A surface Zr atom (bonded to 6 O, and to O of the adsorbate; 1.2 Å below the adsorbate-free surface's top heavy atom) beside intact adsorbed SiMe3(OMe) on hydroxylated monoclinic ZrO2(-111), with 4.5 bridging OH per nm² (coverage 0.75 per nm²) was studied in r2SCAN+rVV10 (remark: a bond of the surface opens), where its shortest Zr–O bond equals 2.04 angstrom, its distance from Zr to its farthest bonded O neighbor equals 2.23 angstrom and its interatomic distance of the Zr-O bond (substrate to adsorbate) equals 2.38 angstrom.